First-principles data

AgPdO2 (space group I41/amd) | r²SCAN (remark: the magnetic order is undecided) | net magnetization: 0.00 μ_B/atom
ScAl intermetallic (space group I-4m2) | PBEsol (remark: the magnetic order is undecided) | net magnetization: 0.00 μ_B/atom
magnesium orthotellurate (space group R-3) | r²SCAN | net magnetization: 0.00 μ_B/atom
WMoPt4 (space group Pmmm) | r²SCAN | net magnetization: 0.00 μ_B/atom
nickel zinc germanide Ni4ZnGe3 (space group R3) | r²SCAN | net magnetization: 0.00 μ_B/atom
Zr2B2Cl (space group P6_3/mmc) | r²SCAN | net magnetization: 0.00 μ_B/atom
TaMo2O6 (space group P42nm) | r2SCAN+U | net magnetization: 0.00 μ_B/atom
strontium aluminum fluoride Sr3Al2F12 (space group Ia-3d) | r²SCAN | net magnetization: 0.00 μ_B/atom
barium silver titanium sulfide BaAg2TiS4 (space group I222) | r²SCAN | net magnetization: 0.00 μ_B/atom
manganese chromium zirconium oxide MnCrZrO7 (space group P-3) | r2SCAN+U+rVV10 (remark: the magnetic order is undecided) | net magnetization: 0.30 μ_B/atom
YAg3 intermetallic (space group I4/mmm) | r²SCAN | net magnetization: 0.00 μ_B/atom
V5Si12 (space group C2) | r²SCAN | net magnetization: 0.00 μ_B/atom
calcium yttrium thorium carbide CaY2ThC5 (space group P2/m) | r²SCAN | net magnetization: 0.00 μ_B/atom
Cd4Te3Se (space group Pmm2) | r2SCANh | net magnetization: 0.00 μ_B/atom
Ca3Pb2As2Se2 (space group P-3m1) | r2SCAN+rVV10 | net magnetization: 0.00 μ_B/atom
Cu2SiTe2Se (space group Cmc2_1) | r2SCAN+rVV10 | net magnetization: 0.00 μ_B/atom
Ge2SeS (space group P2_1/m) | r2SCAN+rVV10 | net magnetization: 0.00 μ_B/atom
BaZr2GeO (space group P4/nmm) | r²SCAN (remark: the magnetic order is undecided) | net magnetization: 0.03 μ_B/atom
Ni4Cu4Bi3Sb (space group Fm-3m) | r2SCAN+rVV10 | net magnetization: 0.00 μ_B/atom
TlAlAs2 (space group P-4m2) | r2SCAN+rVV10 | net magnetization: 0.00 μ_B/atom
lanthanum tin oxide La2SnO5 (space group Pnma) | HSE06 | net magnetization: 0.00 μ_B/atom
zinc molybdenum oxide Zn3Mo2O9 (space group P2_1/m) | r²SCAN | net magnetization: 0.00 μ_B/atom
thallium tin sulfide Tl4Sn5S12 (space group P-1) | r2SCAN+rVV10 | net magnetization: 0.00 μ_B/atom
Co3Ni2Pt intermetallic (space group C2) | r²SCAN | net magnetization: 1.26 μ_B/atom
Ca10(AsO4)6(O2) (space group P-3) | HSE06 | net magnetization: 0.00 μ_B/atom
LaIr3B (space group R3m) | r²SCAN | net magnetization: 0.00 μ_B/atom
CsBaAu3 intermetallic (space group Cmcm) | r²SCAN | net magnetization: 0.00 μ_B/atom
Y10Th5H4O20F6 (space group C2/m) | HSE06 | net magnetization: 0.00 μ_B/atom
mercury cadmium telluride HgCd3Te8 (space group R-3) | r2SCAN+rVV10 | net magnetization: 0.00 μ_B/atom
strontium rhodium arsenide SrRh6As4 (space group P-6m2) | r²SCAN | net magnetization: 0.00 μ_B/atom
yttrium gallium silicide Y2GaSi (space group P2_1/m) | r²SCAN (remark: the magnetic order is undecided) | net magnetization: 0.00 μ_B/atom
radium copper thorium sulfide RaCu2ThS4 (space group C2/m) | r²SCAN | net magnetization: 0.00 μ_B/atom